{"compound": "rhombohedral PbCdO3", "space_group": "R-3", "method": "DFT-PBEsol", "calculated energy band gap [eV]": 0.00}
{"compound": "MnIrPt6", "space_group": "I4/mmm", "system": "+1.2% biaxial strain in the (001) plane", "method": "DFT-r2SCAN", "cell length a [Å]": 5.607, "c [Å]": 7.708, "D_calc [g/cm³]": 19.43, "avg. NN distance r_NN [Å]": 2.764, "smallest first-neighbour distance of platinum [Å]": 2.764, "longest Pt bond length in the first coordination shell [Å]": 2.803}
{"compound": "trigonal IrNa2F6", "space_group": "P-31m", "system": "pressurized to 10 GPa", "method": "PBEsol+SOC", "net spin moment [μ_B/atom]": 0.03}
{"compound": "TiWRu3Co2Ni", "space_group": "I212121", "system": "at 2 GPa", "method": "DFT-r2SCAN", "cell length a [Å]": 5.237, "b [Å]": 5.238, "c [Å]": 14.78, "D_calc [g/cm³]": 11.65, "avg. NN distance r_NN [Å]": 2.561, "smallest first-neighbour distance of ruthenium [Å]": 2.567}